Simulation summary

At the GGA-PBEsol level, the band of the scissor of SiH2 bonded to two O (one mode per cell) at the reacting site after the step O-SiH2(NHtBu)* + H2O → O-SiH2(OH)* + tBuNH2 (earlier: SiH2(NHtBu)2 binds at O-H and loses NHtBu as tBuNH2) on amorphous InGaZnO₄ with a surface OH density of 6.9 nm⁻² (supercell cross-section 1.2 nm²) (remark: not checked against measurements; one small patch, and a learned potential made the glass; the product may have lower forms) shows an infrared intensity (per cell, field normal to the surface) of 6.5 km/mol.
According to r2SCAN+rVV10, the band of the C-C stretch of CH bonded to two C and Ir (mixed with the C-C stretch of C bonded to three C; one mode per cell) at the reacting site after the step Pt(MeCp)Me3 → Pt(MeCp)Me2* + Me* on clean (111) surface of iridium (supercell cross-section 1.0 nm²) (remark: other bonds also changed, which the equation doesn't show; the product may have lower forms) has a mean length of the stretching bonds of 1.442 Å, a Cartesian force constant between the bond's two atoms (along the bond) of 22.1 eV/Å² and a share of the named motion in the band of 32 %.
According to transition-state theory with Eckart tunneling on ωB97M-V//ωB97X-D3(BJ), the gas-phase protolysis WBr5 + HCOOH → W(HCOO)Br4 + HBr (remark: this method missed its lab check on rates; strong spin-orbit coupling is left out) has a log10 of the rate constant in cm³ molecule⁻¹ s⁻¹ (100 °C, high-pressure limit) of -15.2, a log10 of the rate constant in cm³ molecule⁻¹ s⁻¹ (200 °C, high-pressure limit) of -15.0, a log10 of the rate constant in cm³ molecule⁻¹ s⁻¹ (300 °C, high-pressure limit) of -14.9 and a log10 of the rate constant in cm³ molecule⁻¹ s⁻¹ (400 °C, high-pressure limit) of -14.8.
According to r2SCAN+rVV10, the 2H polytype of MoSe₂ (P63/mmc) with tellurium replacing 6.25% of the selenium (2.0×10²¹ dopant atoms per cm³) (layered bulk crystal, periodically repeated neutral dopants, lattice parameters fixed at the undoped r2SCAN+rVV10 values) (remark: not checked against measurements) has a mean linear lattice strain if the cell were freed of 0.577 %, a lattice strain along c if the cell were freed of 0.949 %, a lattice strain perpendicular to c if the cell were freed of 0.391 %, a linear lattice strain per dopant density of 2.86 Å³ and a computed change in the band gap from the dopants' lattice strain alone of 0.041 eV.
At the ωB97M-V/SMD//B3LYP-D4 level, the aqueous reaction In(OH)₂(H₂O)-OSi(OH)₃ + F⁻ (In–O cleavage, In silicate cluster model) (explicit solvation by 3 further H2O, 1 mol dm⁻³ etchant, mechanism in which the metal first coordinates the new ligand) (remark: this method missed its lab check; includes the metal's uptake of water; the metal may hold too few waters; forms with a further bridge, which can be much lower, were left out) shows a Gibbs energy of the product complex relative to the separated reactants (25 °C) of -18.1 kJ/mol.
At the r2SCAN+rVV10 level, a free-standing (011) film of 12 cation layers cut from polar orthorhombic (Pca21) HfO2 (polar axis c, bare) (remark: not checked against measurements; it may have no barrier to the lower form; only metastable; the k-mesh can miss a band edge) shows an electron affinity (from the bulk band edge, polarization's positive face) of -0.33 eV.
According to r²SCAN, an O atom (bonded to 4 Ga; to 3 Ga without the defect; 3.95 Å from the defect) at interstitial H (charge +1; as a hydroxyl; nearest metals Ga at 2.3 Å, Ga at 2.4 Å, Ga at 2.4 Å, Ga at 2.5 Å and Ga at 2.9 Å) in amorphous Ga2O3 (remark: not checked against measurements; a learned potential made the glass; without the cell's charged background, about 0.2 eV higher per unit of positive charge; with the core hole its sign may differ) has an initial-state O 1s binding-energy shift (relative to its element's mean in the defect-free film) of -0.05 eV and an initial-state O 1s binding-energy shift (relative to the same atom without the defect) of 0.66 eV.
According to TASK, near-interfacial O_i defect in an a-Hf₀.₅Zr₀.₅O₂/a-SiO₂ stack (4.0 Å into amorphous Hf₀.₅Zr₀.₅O₂ from interface 1, bonded to 3 Hf + 1 O at charge +2 and to 1 Hf + 1 Si at charge -2) (remark: one site in one model; includes a wider rearrangement of the stack; the defect moves or rebonds away from this site; not converged with the cell's size; its depth differs with its charge; the same calculation in HSE06 missed its lab check) has an effective correlation energy U (charge 0) of 1.49 eV and an effective correlation energy U (charge -1) of -0.12 eV.
At the HSE06 on r2SCAN geometries level, Hf_Mg-doped MgZnO₂ (Pmc21) at 12.5% site fraction, 2.6×10²¹ Hf/cm³ (ordered alloy host, neutral dopants in a periodic supercell, lattice fixed at undoped r2SCAN values, C_s site, without spin-orbit coupling) (remark: not checked against measurements; the host is distorted throughout the cell) shows a mean energy of the Hf d level in the conduction band (above the valence band edge) of 7.58 eV, a bottom of the Hf d level in the conduction band (above the valence band edge) of 6.39 eV, a top of the Hf d level in the conduction band (above the valence band edge) of 8.73 eV, a filling of the Hf d level in the conduction band of 0.0 % and a share on Hf of the Hf d level in the conduction band of 41 %.
According to r²SCAN, an O atom (bonded to 1 Ga and 2 Zn; 1.64 Å from the defect) at interstitial H (charge -1; as a hydroxyl; nearest metals Zn at 2.3 Å, Zn at 2.5 Å, Zn at 2.6 Å, Zn at 2.6 Å and Ga at 2.8 Å) in amorphous Ga-Zn oxide (Ga:Zn = 1:1) (remark: not checked against measurements; a learned potential made the glass; metals trap two of the electrons; without the cell's charged background, about 0.2 eV higher per unit of positive charge; with the core hole its sign may differ) has an initial-state O 1s binding-energy shift (relative to its element's mean in the defect-free film) of -0.07 eV and an initial-state O 1s binding-energy shift (relative to the same atom without the defect) of 0.22 eV.
At the RPBE//r2SCAN+rVV10 level, the etch step (*Si)2(*SiH)SiH + F2(g) → (*Si)2SiHF + *SiHF (F2 breaking the Si-Si dimer bond; biaxially strained by -2%) on silicon (100) surface in the 2×1 reconstruction with one hydrogen atom at each end of every dimer (supercell cross-section 1.14 nm²) (remark: not checked against measurements) shows a reaction energy (from the separated reactants to the product, at the best site found) of -6.90 eV.
According to HSE06 on r2SCAN geometries, an O atom (bonded to 1 In, 1 Ga and 1 Zn at 1.84 to 2.05 Å) in amorphous In-Ga-Zn-O (In:Ga:Zn = 2:1:2) (defect-free quenched configuration #5) (remark: such values missed their lab check; a learned potential made the glass) has a quadrupole coupling C_Q of ¹⁷O of 5.85 MHz.
At the ωB97X-D3(BJ) level, the gas-phase reaction HfCp2Cl2 + SiH(OSiH3)3 → HfHCpCl2 + Si(OSiH3)3(cyclo[CHCHCHCHCH]) (second reactant: a molecular model of a hydride; surface modeled: silica) shows a Hf-H distance (new bond in the first product) of 1.83 Å, a Hf-H Mayer bond order (new bond in the first product) of 0.97, a Hirshfeld charge on the Hf in the first product of 0.54 e, a Si-C distance (new bond in the second product) of 1.87 Å, a Si-C Mayer bond order (new bond in the second product) of 0.98 and a Hirshfeld charge on the Si at the reaction site in the second product of 0.56 e.
According to r2SCAN with a full core hole, an O atom (neighbours Zn at 1.96 Å (which has 4 O), In at 2.02 Å (4 O), In at 2.08 Å (5 O)) in amorphous In-Ga-Zn-O (In:Ga:Zn = 2:3:1) (pristine, quenched model 7, 1 eV broadening, energies calibrated against the measured ZnO peak) (remark: such values missed their lab check; a learned potential made the glass) has a peak energy of the O K-edge absorption (5th of 5 peaks) of 547.0 eV.
According to r2SCAN on HSE06 geometries, a vacancy–Ga defect pair (Va_Al–Ga_Al) in α-aluminium oxide (charge -1, spin 1, about C1 symmetry, nucleus: O with 4 Al at 1.86 to 2.04 Å, 9.21 Å from the atom with the most spin) has a quadrupole coupling eQVzz/h of ¹⁷O of -0.90 MHz and a net spin on the atom (in its Voronoi cell) of 0.130 electrons.
According to optB88-vdW//rev-vdW-DF2, NbBr₅* + H* → NbBr₄* + HBr* on Si-terminated NbSi₂(101̄2) with a H precoverage of 9.8 per nm² (cell cross-section 1.53 nm^2) (remark: the same calculation in rev-vdW-DF2 missed its lab check on clean surfaces' barriers; the surface itself rearranges; the layer rearranges into a higher form than its reference, and a lower one may exist; it may split as it lands; the barrier may be too high, as the path starts above the reactants' lowest state; the saddle has no imaginary mode on a rigid slab) has an activation barrier from the separately adsorbed reactants of 1.69 eV.